* ZrMoO4 [Cmmm, no. 65], (100) facet, 10.0 Å film: MACE-MPA-0 (machine-learned potential) surface energy σ 0.8 J/m^2
* CsTlF2 [C2/m], (001) surface, 16.2 Å film: DFT-LDA (remark: doubtful: it includes the strain energy of another functional's geometry) surface energy σ 0.2 J/m^2
* In4P3Sb [R3m], (11-20) surface, 8.5 Å film: r²SCAN surface energy σ 0.5 J/m^2
* Mn4AlSnC2 [P-6m2], (11-20) surface, 4.4 Å film: GGA-PBEsol (remark: not the ground state) surface energy σ 2.1 J/m^2
* NaNiO2 [P21/c, no. 14], (010) facet, 9.0 Å film: MACE-MPA-0 (machine-learned potential) surface energy σ 1.2 J/m^2
* ZrPtZn2 [F-43m, no. 216], (110) facet, 4.5 Å film: r2SCAN+SOC surface energy σ 1.5 J/m^2
* In2ZrF6 [C2/m, no. 12], (010) facet, 15.5 Å film: GGA-PBEsol surface energy σ 0.1 J/m^2
* MgLa3Al2 [P4/mmm, no. 123], (110) facet, 7.9 Å film: HSE (remark: doubtful: it includes the strain energy of another functional's geometry) surface energy σ 0.9 J/m^2
* RuP3 [P-1, no. 2], (001) facet, 10.9 Å film: HSE (remark: doubtful: it includes the strain energy of another functional's geometry) surface energy σ 2.0 J/m^2
* V4MoMn5 [P4/mmm, no. 123], (101) facet, 11.2 Å film: GGA-PBEsol (remark: doubtful: the cell isn't fully relaxed) surface energy σ 3.7 J/m^2
* scheelite-type CaMoO4 [I41/a, no. 88], (001) facet, 11.3 Å film: DFT-LDA (remark: doubtful: it includes the strain energy of another functional's geometry) surface energy σ 0.7 J/m^2
* AuBi [Fddd, no. 70], (010) facet, 9.1 Å film: PET-MAD-S 1.6 (machine-learned potential) surface energy σ 0.5 J/m^2
* rhombohedral CaC6, (10-10) facet, 6.2 Å film: r2SCAN+D3(BJ) surface energy σ 2.7 J/m^2
* Cs2TlMnCl6 [Fm-3m], (110) surface, 7.5 Å film: GGA-PBEsol surface energy σ 0.2 J/m^2
* Sc2Ga3AlN6 [Cmmm], (010) surface, 12.8 Å film: TM (remark: doubtful: it includes the strain energy of another functional's geometry) surface energy σ 1.0 J/m^2
* ScNbN2 [P63/mmc, no. 194], (11-20) facet, 4.6 Å film: AM05 (remark: doubtful: it includes the strain energy of another functional's geometry) surface energy σ 3.1 J/m^2
* Na2IrO4 [C2/m, no. 12], (001) facet, 15.7 Å film: r²SCAN surface energy σ 0.4 J/m^2
* MgHfZrZn [P4mm, no. 99], (110) facet, 6.5 Å film: BLYP (remark: doubtful: it includes the strain energy of another functional's geometry) surface energy σ 1.2 J/m^2
* KNaPdS2 [Cmc21, no. 36], (010) facet, 16.5 Å film: GGA-PBEsol surface energy σ 0.5 J/m^2
* YAgSe2 [P212121, no. 19], (001) facet, 6.8 Å film: HSE surface energy σ 0.4 J/m^2
* Sr2Ag [Pnma, no. 62], (001) facet, 11.1 Å film: r2SCAN+SOC surface energy σ 0.5 J/m^2
* Cr3N2 [R-3c, no. 167], (0001) facet, 7.1 Å film: HSE (remark: doubtful: it includes the strain energy of another functional's geometry) surface energy σ 2.0 J/m^2
* MoIr2Al [P4/mmm], (110) surface, 4.0 Å film: PET-OMAD-S (machine-learned potential) surface energy σ 2.8 J/m^2
* In8Sn3 [C2/m, no. 12], (100) facet, 15.3 Å film: MACE-MPA-0 (machine-learned potential) surface energy σ 0.3 J/m^2
* HfNb2Si2 [P4/mbm, no. 127], (101) facet, 10.8 Å film: r2SCAN+SOC (remark: doubtful: it includes the strain energy of another functional's geometry) surface energy σ 2.7 J/m^2
* LaZnAl [C2/m, no. 12], (110) facet, 3.9 Å film: r2SCAN+SOC (remark: doubtful: it includes the strain energy of another functional's geometry) surface energy σ 1.3 J/m^2
* Tl2HgBr4 [C2/m], (001) surface, 7.7 Å film: GGA-PBEsol surface energy σ 0.1 J/m^2
* Ti2WGe2 [P4/mbm, no. 127], (101) facet, 12.3 Å film: HSE (remark: doubtful: it includes the strain energy of another functional's geometry) surface energy σ 2.3 J/m^2
* C54 TiSi2 [Fddd], (110) surface, 8.2 Å film: r2SCAN+D3(BJ) surface energy σ 2.7 J/m^2
* PtAu4Ag [Cmc21, no. 36], (010) facet, 14.8 Å film: rMS-RPBEl (remark: doubtful: it includes the strain energy of another functional's geometry) surface energy σ 0.9 J/m^2
* ordered PbS0.5Te0.5 [C2/m, no. 12], (001) facet, 14.3 Å film: GGA-PBEsol surface energy σ 0.4 J/m^2
* RhCo [P4/mmm], (110) surface, 9.2 Å film: BEEF-vdW surface energy σ 2.2 J/m^2